Within HSE, the Va(O)-Nb(Hf) complex in monoclinic HfO2 (on the O site with 3 Hf neighbours at a mean 2.08 Å, net spin 0 μB at charge +3 and 1 μB at charge +2) (remark: the pair isn't bound at some charges; from an extrapolated curve; such barriers missed their lab check, and real ones can be far lower) is found to have an electron capture barrier Eb (classical, CCD, initial charge state q = +3) of 0.68 eV.
Within HSE, the point defect Ir(i) in 4H-SiC (P6_3mc) (net spin 0 μB at charge +1 and 1 μB at charge 0) (remark: such barriers missed their lab check, and real ones can be far lower) is found to have an electron capture barrier Eb (classical, CCD, initial charge state q = +1) of 1.07 eV, an activation barrier for capture of an electron at charge +1, Marcus model of 0.19 eV and a Marcus barrier for hole capture in charge state 0 of 0.50 eV.
The point defect H(i) in β-Si3N4 (net spin 0 μB at charge +1 and 1 μB at charge 0, in a metastable form at charge 0) was studied in r²SCAN (remark: one charge is never the lowest (negative U); from an extrapolated curve; such barriers missed their lab check, and real ones can be far lower), where its electron capture barrier Eb (classical, CCD, initial charge state q = +1) equals 0.15 eV, its activation barrier for capture of an electron at charge +1, Marcus model equals 0.20 eV and its Marcus barrier for hole capture in charge state 0 equals 1.56 eV.
Within DD-r2SCAN, Fe on Si's site in diamond cubic Si (Fd-3m) (net spin 3 μB at charge +1 and 4 μB at charge 0) (remark: the spin is unsure; from an extrapolated curve; such barriers missed their lab check, and real ones can be far lower) is found to have a classical hole capture barrier at charge 0 from the configuration coordinate diagram of 0.03 eV.